First-principles data

Within DFT-r2SCAN, cobalt solute at the Σ11[1-10](332) symmetrical tilt grain boundary in face-centered cubic copper (on a Cu site at a distance of 3.6 Å from the grain boundary plane, 1 solute atom per 1.20 nm² of boundary) (remark: this method missed its lab check) is found to have a segregation energy relative to a substitutional site in bulk Cu (negative = favorable segregation) of 0.01 eV.
Al at the Cu(111)/TaN(0001) coincidence interface with Ta-terminated WC-type TaN (solute on an Cu site 1.1 Å from the interface, one per 0.66 nm², 4:3 cell match, 30° rotation, TaN strain -0.6% and -0.6%) was studied in DFT-r2SCAN (remark: not checked against measurements; an idealized interface, with no sites tried inside the TaN), where its segregation energy relative to a substitutional site in bulk Cu (negative = favorable segregation) equals -0.18 eV.
Zr at the Cu(111)/TiN(111) coincidence interface with N-terminated TiN (solute on an Cu site 0.5 Å from the interface, one per 0.66 nm², 4:3 cell match, 30° rotation, TiN strain -2.4% and -2.4%) was studied in DFT-r2SCAN (remark: not checked against measurements; an idealized interface, with no sites tried inside the TiN; the two sides sheared, so it depends on the coverage), where its segregation energy relative to a substitutional site in bulk Cu (negative = favorable segregation) equals -2.65 eV.
Mn at the coincidence interface of Cu(111) with bcc Ta(110) (substituting on the most open Cu site, one solute atom per 0.78 nm², matched at 14:10 surface cells, rotated by 10.2°, Ta strained by 3.1% and -2.7%) was studied in DFT-r2SCAN (remark: not checked against measurements; an idealized interface, with no sites tried inside the Ta), where its segregation energy relative to a substitutional site in bulk Cu (negative = favorable segregation) equals -0.10 eV.